native oxide of tungsten, modeled as amorphous WO3 with 4.1 OH per nm², MoCl5 adsorbed on a full inhibitor layer of acetic acid (bound by AcOH + OH* → C2H3O2* + H2O; 3.4 per nm²), surface cell area 1.46 nm²
functional: optB88-vdW//r2SCAN+rVV10
remark: not checked against measurements; one patch of a glass that a learned potential made
energy of molecular adsorption, with negative values meaning bound: -1.22 eV

0.25 ML O(hcp)/Ru(0001) in the (2×2) phase, tricarbonyl(trimethylenemethane)ruthenium adsorbed on a full inhibitor layer of aniline (bound by aniline → C6H6N* + ½ H2; 4.0 per nm²), less one molecule per cell,, surface cell area 1.76 nm²
functional: r2SCAN+rVV10
remark: not checked against measurements
energy of molecular adsorption, with negative values meaning bound: -1.03 eV

clean tungsten (110) surface, (cyclopentadienyl)tris(dimethylamido)hafnium adsorbed on a full inhibitor layer of octylphosphonic acid (bound by OctPO3H2 → PC8H18O3* + ½ H2; 5.4 per nm²), surface cell area 1.48 nm²
functional: r2SCAN+rVV10
remark: not checked against measurements
energy of molecular adsorption, with negative values meaning bound: -0.64 eV

amorphous HfO2 with 6.7 OH/nm², trimethylgallium adsorbed on a full inhibitor layer of aniline (bound by aniline + OH* → C6H6N* + H2O; 4.2 per nm²), less one molecule per cell,, surface cell area 1.19 nm²
functional: r2SCAN+rVV10
remark: not checked against measurements; one patch of a glass that a learned potential made
energy of molecular adsorption, with negative values meaning bound: -0.70 eV

clean copper (110) surface, MoO2Cl2 adsorbed on a full inhibitor layer of (dimethylamino)trimethylsilane (bound by SiMe3(NMe2) → SiC5H14N* + ½ H2; 1.9 per nm²), less one molecule per cell,, surface cell area 1.08 nm²
functional: optB88-vdW//r2SCAN+rVV10
remark: not checked against measurements
energy of molecular adsorption, with negative values meaning bound: -2.01 eV

H-terminated 4H-SiC(0001) (one H per surface Si atom), (cyclopentadienyl)tris(dimethylamido)hafnium adsorbed, surface cell area 0.98 nm²
functional: r2SCAN+rVV10
remark: not checked against measurements; on the hexagonally stacked one of this polytype's two terraces
energy of molecular adsorption, with negative values meaning bound: -0.60 eV

clean molybdenum (110) surface, MoF6 adsorbed on a full inhibitor layer of bis(dimethylamino)dimethylsilane (bound by SiMe2(NMe2)2 → SiC6H17N2* + ½ H2; 2.0 per nm²), surface cell area 1.54 nm²
functional: rev-vdW-DF2//r2SCAN+rVV10
remark: not checked against measurements; the adsorbed precursor is ionized, so this holds only at about one per cell
energy of molecular adsorption, with negative values meaning bound: -2.18 eV

dried a-SiO2 with strained, exposed Si sites and 1.4 free OH/nm², tricarbonyl(trimethylenemethane)ruthenium adsorbed on a full inhibitor layer of (dimethylamino)trimethylsilane (bound by SiMe3(NMe2) → SiC3H9* + C2H6N*; 0.7 per nm²), surface cell area 1.45 nm²
functional: HSE06-D3(BJ)//r2SCAN+rVV10
remark: not checked against measurements; one patch of a glass that a learned potential made; the slab has a lower form
energy of molecular adsorption, with negative values meaning bound: -0.78 eV

amorphous TiO2 with 4.1 OH/nm², Mo(C6H6)2 adsorbed, surface cell area 1.46 nm²
functional: r2SCAN+rVV10
remark: not checked against measurements; a structure isn't fully relaxed; an electron probably moves on adsorption; one patch of a glass that a learned potential made; the adsorbed molecule is an ion
energy of molecular adsorption, with negative values meaning bound: -1.31 eV

wurtzite CoO(0001) with 5.7 bridging OH per nm² (a model of native cobalt oxide), H2 adsorbed on a full inhibitor layer of bis(dimethylamino)dimethylsilane (bound by SiMe2(NMe2)2 + H* → SiC4H12N* + C2H7N; 2.8 per nm²), surface cell area 1.40 nm²
functional: rev-vdW-DF2//r2SCAN+rVV10
remark: r2SCAN+rVV10 missed its lab check on layers' densities and losses; this method nearly closes the oxide's gap
energy of molecular adsorption, with negative values meaning bound: -0.06 eV

TiN (100), bare, tris(acetylacetonato)iridium adsorbed, surface cell area 1.78 nm²
functional: rev-vdW-DF2//r2SCAN+rVV10
remark: not checked against measurements; the adsorbed molecule has a nearly broken bond
energy of molecular adsorption, with negative values meaning bound: -3.05 eV

Al2O3 (amorphous, 7.2 surface F per nm²), bis(ethylbenzene)molybdenum adsorbed, surface cell area 2.22 nm²
functional: rev-vdW-DF2//r2SCAN+rVV10
remark: not checked against measurements; a structure isn't fully relaxed; one patch of a glass that a learned potential made; the slab has a lower form
energy of molecular adsorption, with negative values meaning bound: -1.16 eV

disordered RuO2 layer on Ru(0001), with 3.8 OH per nm² (a model of ruthenium's native oxide), bis(cyclopentadienyl)ruthenium adsorbed, surface cell area 1.57 nm²
functional: r2SCAN+rVV10
remark: not checked against measurements; one patch of a glass that a learned potential made
energy of molecular adsorption, with negative values meaning bound: -1.12 eV

a-MoO3 surface (4.1 OH nm⁻²) representing the native oxide of molybdenum, MoO2Cl2 adsorbed on a full inhibitor layer of ethanol (bound by EtOH + OH* → C2H5O* + H2O; 3.4 per nm²), less one molecule per cell,, surface cell area 1.46 nm²
functional: optB88-vdW//r2SCAN+rVV10
remark: not checked against measurements; one patch of a glass that a learned potential made
energy of molecular adsorption, with negative values meaning bound: -0.97 eV

AlN(0001), with NH2 on three in four of the top Al atoms and NH3 on the rest, carrying the product of N-H* + MoCp2H2 → N-MoH2(C5H5)* + CpH, H2 adsorbed, surface cell area 1.00 nm²
functional: HSE06-D3(BJ)//r2SCAN+rVV10
remark: not checked against measurements; the polar slab has an unscreened field; the precursor's own reaction is doubtful
energy of molecular adsorption, with negative values meaning bound: -0.10 eV

uncovered cubic TaN(100) in a distorted form, tricarbonyl(2,3-dimethylbutadiene)ruthenium adsorbed, surface cell area 1.54 nm²
functional: RPBE//r2SCAN+rVV10
remark: not checked against measurements; a structure isn't fully relaxed; includes a rearrangement of the surface; its electronic state is in doubt; the adsorbed molecule has a nearly broken bond; the ideal slab's distortion is peculiar to this cell
energy of molecular adsorption, with negative values meaning bound: -0.73 eV